Simulation summary

The reaction Al* + F* + HI(g) → AlI* + HF(g) at a top Al atom (originally bonded to 3 O and 3 F) on fluorinated α-phase Al2O3(0001) with 15.3 F per square nanometre (1.37 nm² cell) was studied in r²SCAN+rVV10 (remark: not checked against measurements), where its ligand-uptake reaction energy equals 1.92 eV. Within ωB97M-V//r²SCAN+rVV10, the reaction Ga(CH3)* + F* + CH4(g) → Ga(CH3)2* + HF(g) at a top Ga atom (originally bonded to 6 F) on GaF3(01-12) surface at a six-coordinate site (2.01 nm² cell) (remark: not checked against measurements; a state may be metastable) is found to have a ligand-uptake reaction energy of 1.82 eV. The reaction Al(acac)2* + F* + Hacac(g) → Al(acac)3* + HF(g) at a top Al atom (originally bonded to 5 F) on amorphous AlF3 (1.39 nm² cell) was studied in HSE06-D3(BJ)//r²SCAN+rVV10 (remark: not checked against measurements; a state may be metastable; crowded by its periodic images; one site of one small amorphous model), where its ligand-uptake reaction energy equals 0.65 eV. The reaction Hf(hfac)3* + F* + Hhfac(g) → Hf(hfac)4* + HF(g) at a top Hf atom (originally bonded to 5 F and 1 O) on amorphous HfO2 (6.7 F nm⁻²) (1.19 nm² cell) was studied in rev-vdW-DF2//r²SCAN+rVV10 (remark: not checked against measurements; a state may be metastable; crowded by its periodic images; one patch of a glass that a learned potential made; the surface is metastable, as it has a lower form), where its ligand-uptake reaction energy equals 1.49 eV.